Calculated properties

[r²SCAN+rVV10] amorphous SiO2 with 4.1 OH per 100 Å² of surface, reaction Ru(acac)2(CO)2 → Ru(acac)2(CO)* + CO (Ru(acac)2(CO)2 = bis(acetylacetonato)dicarbonylruthenium) at a full inhibitor layer of bis(dimethylamino)dimethylsilane (bound by SiMe2(NMe2)2 + H* → SiC4H12N* + C2H7N; 2.1 per nm²), less one molecule per cell,, cell footprint 1.45 nm² (remark: not checked against measurements; an unconfirmed saddle; one patch of a glass that a learned potential made; the reference layer relaxed to a lower form; the slab has a lower form): apparent activation energy relative to the separated reactants = 1.41 eV, ETS − EIS, with the adsorbed state as initial state (IS) = 2.49 eV, inhibitor-induced shift in transition-state energy (inhibited minus uninhibited surface, each at its best site) = 0.60 eV